| Crystal | System | Method | Remark | Zn 1s XPS binding energy shift (initial-state approximation) referenced to the mean of all Zn sites in the defect-free film [eV] | Zn 1s binding energy shift without final-state effects, relative to the same atom in the absence of the defect [eV] |
|---|---|---|---|---|---|
| InGaZnO4 in the amorphous phase | Zn atom (bonded to 5 O; 3.25 Å from the defect) at an O vacancy (charge 0; the missing O was bonded to 2 In, 1 Ga and 1 Zn; nearest metals In at 1.9 Å, Zn at 2.0 Å, Ga at 2.0 Å, In at 2.1 Å and Zn at 3.3 Å) | DFT (r2SCAN) | not checked against measurements; a learned potential made the glass; with the core hole its sign may differ | 0.07 | 0.06 |